Computed values

At the r2SCAN with HSE06 band edges level, a substitutional Al impurity at the Ge site in CdCu2GeTe2S2 (space group C2) shows a transition level above valence band (0/-1) of 0.04 eV and a transition level below conduction band (0/-1) of 1.01 eV.
According to hybrid DFT (HSE06), a Si–vacancy defect pair (Si_Hf–V_Hf) in zircon-type HfSiO4 (remark: the host may rearrange around Si_Hf–v_Hf(+2); the host may rearrange around Si_Hf–v_Hf(+1)) has a transition level above valence band (+2/+1) of 0.67 eV and a transition level below conduction band (+2/+1) of 6.57 eV.
According to DD-RSH-CAM, a vacancy on the Cu sublattice in stannite-type ZnCu2SiTe4 has a transition level above valence band (0/-1) of 0.04 eV and a transition level below conduction band (0/-1) of 1.34 eV.
At the hybrid DFT (HSE06) level, a vacancy on the C sublattice in C10Cl8 (space group P2_1/c) (atomic position 4e: 0.34, 0.06, 0.3) shows a transition level above valence band (0/-1) of 1.18 eV and a transition level below conduction band (0/-1) of 1.74 eV.
At the hybrid DFT (HSE06) level, V on Y's site in tetragonal YOF (space group P4/nmm) shows a transition level above valence band (+2/+1) of 0.73 eV, a transition level below conduction band (+2/+1) of 5.91 eV, a transition level above valence band (+1/0) of 2.43 eV, a transition level below conduction band (+1/0) of 4.21 eV, a transition level above valence band (0/-1) of 3.97 eV and a transition level below conduction band (0/-1) of 2.66 eV.
According to hybrid DFT (HSE06), a Si–H defect pair (Si_Sc–H_i) in cubic Sc2O3 has a transition level above valence band (+2/0) of 3.72 eV, a transition level below conduction band (+2/0) of 1.97 eV, a transition level above valence band (0/-2) of 5.45 eV and a transition level below conduction band (0/-2) of 0.24 eV.
At the DFT (r2SCAN) level, a B–Sc defect pair (B_Si–Sc_Si) in 4H-SiC (remark: at or just beyond a band edge in HSE06) shows a transition level above valence band (+1/0) of -0.20 eV.
According to hybrid DFT (HSE06), a vacancy on the Cu sublattice in SnHgCu2Se3S (space group Cm) has a transition level above valence band (0/-1) of 0.07 eV and a transition level below conduction band (0/-1) of 0.34 eV.
At the DD-RSH-CAM level, interstitial H in Zn2SeS (space group P-4m2) shows a transition level above valence band (+1/-1) of 2.25 eV and a transition level below conduction band (+1/-1) of 1.13 eV.
At the r2SCAN with HSE06 band edges level, a substitutional C impurity at the O site in BaMo4O16P2 (space group I-42m) (crystallographic site 8i, (x, y, z) = (0.13, 0.13, 0.59)) (remark: further charges may be stable) shows a transition level above valence band (0/-1) of 2.26 eV, a transition level below conduction band (0/-1) of 0.96 eV, a transition level above valence band (-1/-2) of 3.07 eV and a transition level below conduction band (-1/-2) of 0.14 eV.
According to hybrid DFT (HSE06), a substitutional Ru impurity at the W site in 2H-WS2 (space group P6_3/mmc) has a transition level above valence band (+1/0) of 0.35 eV, a transition level below conduction band (+1/0) of 1.24 eV, a transition level above valence band (0/-1) of 1.41 eV and a transition level below conduction band (0/-1) of 0.18 eV.
At the hybrid DFT (HSE06) level, a substitutional Sm impurity at the Cu site in Ga3Cu3SiSe8 (space group P-4) (1a site at (0, 0, 0)) (remark: further charges may be stable; 4f levels left out) shows a transition level above valence band (+2/0) of 1.58 eV and a transition level below conduction band (+2/0) of 0.40 eV.